Simulation summary

Au1 Cu2 In2 (P3m1) (at the lattice parameters of Ni2AuIn2) was studied in rev-vdW-DF2, where its calculated E_gap equals 0.00 eV.